- Cu2Rh3Sr (P6/mmm): r2SCAN + spin-orbit coupling MCA constant 0.071 MJ/m³, MCA energy 0.015 meV per magnetic atom
- CrAuO2 (R-3m): r2SCAN + spin-orbit coupling MCA constant -0.43 MJ/m³, MCA energy -0.13 meV per magnetic atom
- NiCu2SbS4 (I-42m): r2SCAN + spin-orbit coupling MCA constant -0.18 MJ/m³, MCA energy -0.17 meV per magnetic atom
- SnCrBa2O6 (I4/mmm): r2SCAN + spin-orbit coupling MCA constant -0.19 MJ/m³, MCA energy -0.16 meV per magnetic atom
- InCo4Hf5 (P4/mmm): r2SCAN + spin-orbit coupling MCA constant 0.61 MJ/m³, MCA energy 0.16 meV per magnetic atom
- Ru4FeTa3 (Pmmm): r2SCAN + spin-orbit coupling MCA constant 0.35 MJ/m³, MCA energy 0.27 meV per magnetic atom
- Ti4Fe3Co2 (P-3m1): r2SCAN + spin-orbit coupling MCA constant 0.17 MJ/m³, MCA energy 0.025 meV per magnetic atom, anisotropy field 0.82 T, dimensionless magnetic hardness (κ) 0.89, upper bound on (BH)_max 53 kJ/m³
- Cr2MnGaN (Pmm2): r2SCAN + spin-orbit coupling MCA constant 0.13 MJ/m³, MCA energy 0.017 meV per magnetic atom
- PdCoSc2 (P4/mmm): r2SCAN + spin-orbit coupling MCA constant 0.12 MJ/m³, MCA energy 0.049 meV per magnetic atom
- Rh5RuNi2 (I4/mmm): r2SCAN + spin-orbit coupling MCA constant -0.71 MJ/m³, MCA energy -0.12 meV per magnetic atom
- Pd6CoV (P4/mmm): r2SCAN + spin-orbit coupling MCA constant -0.15 MJ/m³, MCA energy -0.055 meV per magnetic atom
- MnMgCu2S4 (I-42m): r2SCAN + spin-orbit coupling MCA constant 0.082 MJ/m³, MCA energy 0.079 meV per magnetic atom, anisotropy field 0.90 T, dimensionless magnetic hardness (κ) 1.41, upper bound on (BH)_max 10 kJ/m³
- SnAl3Ni12 (P4/mmm): r2SCAN + spin-orbit coupling MCA constant 0.030 MJ/m³, MCA energy 0.0030 meV per magnetic atom
- Zn2PdCo (P4/mmm): r2SCAN + spin-orbit coupling MCA constant -0.68 MJ/m³, MCA energy -0.22 meV per magnetic atom
- MgVC2O6 (R-3): r2SCAN + spin-orbit coupling MCA constant 0.032 MJ/m³, MCA energy 0.019 meV per magnetic atom
- Fe2Sr3O8 (R-3m): r2SCAN + spin-orbit coupling MCA constant 0.66 MJ/m³, MCA energy 0.36 meV per magnetic atom